Calculated properties

| Crystal | Space group | Case | Functional | Remark | ⁹⁵Mo nuclear quadrupole coupling constant [MHz] |
|---|---|---|---|---|---|
| C | Fd-3m, #227 | substitutional Mo impurity, charge -1, spin 1/2, about D2d symmetry, nucleus: Mo with 12 C at 1.86 to 2.59 Å, part of the defect and with the most spin | PBEsol on HSE06 geometries | not checked against measurements | -4.96 |